hexagonal Al₂O₃ (alumina) in P6₃/mmc, (101̄0)-oriented surface, thickness t = 7.8 Å by rigid-ion Morse (force field) -> surface energy γ 2.50 J/m²; vs expt.: Al2O3 (phase not stated): mean surface energy = 0.905 J/m² (face)
orthorhombic Nb₂Ti in Cmcm by SevenNet-0 (machine-learned potential) (remark: doubtful: it relaxed to a cell whose proportions differ from the given one's by over 8%) -> ΔH_f 0.00 eV per atom